Computed values

We ran r2SCAN on orthorhombic LaMgSn (space group Pnma) and found that its calculated density is 5.50 g/cc, its decomposition energy (negative if stable) is 7 meV/atom, its energy of cohesion is 3.67 eV atom⁻¹ and its total DOS at the Fermi energy is 0.44 per eV per atom.
We ran r2SCAN on Th3RhIr2Sn3 (space group P3m1) (remark: the magnetic order is undecided) and found that its maximum local moment m_max is 0.16 μ_B, its J_s is 0.10 T, its absolute DOS spin polarization at E_F is 25 % and its energetic preference for ferromagnetism over the lowest-lying alternative ordering is 3 meV per magnetic atom.
When LaNiIn (space group C2/m) is calculated with r2SCAN, the calculated band gap is 0.00 eV.
We ran our DFT code (PBE-D4) on the SiGeO4 ITW framework with CF2 at 1 bridging sites and found that its n is 1.524, its ε_static is 4.24 and its calculated density is 2.61 g/cc.
When CaBeF4 (space group I41/a) is calculated with r2SCAN, the average surface energy of the equilibrium crystal shape is 0.69 J/m^2, the proportion of the equilibrium particle surface occupied by the dominant facet type is 29 %, the Wulff shape flatness is 1.28, the Wulff shape elongation is 1, the ECS sphericity is 0.95 and the formation energy of a 5-nanometer particle is -3.834 eV atom⁻¹.
When the (001) surface of Rh5Te (space group P4/nmm) is calculated with PET-MAD, on a structure that it relaxed and DFT didn't, the adsorption energy of atomic hydrogen with the structure optimized and evaluated by a machine-learning potential is -0.23 eV, the E_ads(CO) from MLIP relaxation is 0.00 eV and the ΔE_H* − ΔE_CO* (ML potential, structure optimized with the same potential) is -0.23 eV.
When Ga2UO6 (space group P-31m) is calculated with r2SCAN+rVV10, the calculated density is 7.89 g/cc, the decomposition energy (negative if stable) is 19 meV/atom and the energy of cohesion is 5.85 eV atom⁻¹.
When orthorhombic Li2BaO2 (space group Pnma) is calculated with evGW0, the calculated band gap is 5.85 eV.
We ran PBE on cubic LuIn3 (space group Pm-3m) and found that its calculated band gap is 0.00 eV. In the lab, it shows a band gap of 0 eV (AuCu3 type, a metal, no gap).
When SnS–SnSe mixed crystal with 50% SnSe and Na impurities at a density of 10^19.5 cm⁻³ (growth conditions: 700 °C, anion share 0.85) is calculated with VASP (PBEsol with hybrid band edges), the log10 of the hole concentration in cm⁻³ is 19.76, the acceptor ionisation energy is 0.00151 eV, the log₁₀ of the charge carried by compensating defects in e per cm³ is 15.43 and the thermodynamic supersaturation is -0.375 eV.
We ran VASP (PBEsol with hybrid band edges) on GaAs with 32% AlAs, doped with 10^20.4 cm⁻³ C, grown at 900 °C with anion share 0.5 and found that its log10 of the hole concentration in cm⁻³ is 18.39, its acceptor ionisation energy is 0.0350 eV and its thermodynamic supersaturation is 1.49 eV.
When Lu2Sn2O7 (space group Fd-3m) is calculated with r2SCAN, the total magnetic moment per atom is 0.00 Bohr magnetons per atom.
We ran our DFT code (r2SCAN) on Zn-doped GaSb (10^19.3 cm⁻³) grown at 600 °C with an anion share of 0.5 (remark: an upper limit) and found that its log₁₀ of the charge carried by compensating defects in e per cm³ is 12.
We ran PBE on orthorhombic CsSrGe2 (space group Pmmn) and found that its calculated density is 4.29 g/cc, its decomposition energy (negative if stable) is 74 meV/atom, its energy of cohesion is 2.80 eV atom⁻¹ and its total DOS at the Fermi energy is 0.61 per eV per atom.
When YBi2ReO8 (space group P-1) is calculated with r2SCAN, the total magnetic moment per atom is 0.00 Bohr magnetons per atom.
We ran HSE06 on elpasolite Cs2NaYF6 (space group Fm-3m) and found that its calculated direct band gap is 9.30 eV.
We ran PBE on tetragonal ThIrSi (space group P4/nmm) and found that its total magnetic moment per atom is 0.00 Bohr magnetons per atom.
We ran HSE06 with charged-cell correction on Nb-doped MoS2 (10^19.8 cm⁻³) grown at 1100 °C with an anion share of 0.76 and found that its acceptor ionisation energy is 0.167 eV.
When layered lithium chromium oxide (space group R-3m) is calculated with r2SCAN+U, the total magnetic moment per atom is 0.00 Bohr magnetons per atom.
When Cd3Zn (space group P63/mmc) is calculated with r2SCAN, the total magnetic moment per atom is 0.00 Bohr magnetons per atom.
We ran r2SCAN on Ni3Si (space group Pm-3m) and found that its calculated density is 8.15 g/cc, its decomposition energy (negative if stable) is -19 meV/atom, its energy of cohesion is 5.09 eV atom⁻¹ and its total DOS at the Fermi energy is 0.51 per eV per atom. Measurements on it find a density of 7.87 g/cm³.
When rhombohedral Zn3SbI3 (space group R3m) is calculated with HSE06, the calculated direct band gap is 2.08 eV.
We ran HSE06 on Ca3Be4Zn2As6 (space group C2/m) and found that its calculated band gap is 1.22 eV.
We ran r2SCAN on LuBi3O6 (space group R-3) and found that its heat of formation is -1.86 eV atom⁻¹.
When Si: silicon with 1 F and 2 Si added, structure bf5453 is calculated with our DFT code (PBEsol), the E_rel (start = 0) is -0.14 eV.
We ran PET-MAD, on a structure that it relaxed and DFT didn't on a (10-10) slab of hexagonal Pt2B (space group P6_3/mmc) and found that its adsorption energy of atomic carbon with the structure optimized and evaluated by a machine-learning potential is 3.76 eV, its E_ads(CH3) from MLIP relaxation is 0.32 eV and its ΔE_C* − ΔE_CH3* (ML potential, structure optimized with the same potential) is 3.44 eV.
We ran r2SCAN on monoclinic beryllium silicate (space group P2_1/c) and found that its heat of formation is -2.97 eV atom⁻¹. In experiments on Be2SiO4 (phenakite, R-3), the formation enthalpy is -2145.6 kJ/mol (298.15 K).
We ran VASP (PBEsol with hybrid band edges) on cadmium-doped CuInSe2 with a dopant concentration of 10^16 cm⁻³, grown at 900 °C with anion and copper shares of 1 and 1 respectively and found that its log10 of the hole concentration in cm⁻³ is 17.76, its log₁₀ of the charge carried by compensating defects in e per cm³ is 20.78 and its thermodynamic supersaturation is -1.39 eV.
We ran HSE06 on tetragonal TlAl3P2S2 (space group I-4m2) and found that its calculated band gap is 2.51 eV.
When cubic perovskite cesium calcium hydride is calculated with HSE06, the calculated direct band gap is 4.30 eV.
When SnMe3(OCH2CF3), 250 °C is calculated with our DFT code (PBE-D3), the reaction energy on oxide is -0.23 eV, the log10 of the oxide selectivity is 0.97, the log₁₀ of the exposure P·t required to coat the hole, in Pa·s is 3.47 and the log10 of the fractional coverage of the slower surface is -0.55.
We ran our DFT code (PBE) on MoN on nitride planes Al·Al·Al·Al·Al·Ga on GaN at −1.2% strain, In in channel plane 2 (remark: planes in order from the GaN) and found that its carrier density per unit area is 19.5 10¹²/cm², its averaged barrier height φ_avg is 1.64 eV, its minimum rumpling of a nitride plane is 0.59 Å, its 2DEG depth is 3.79 Å and its subband energy separation is 0.931 eV.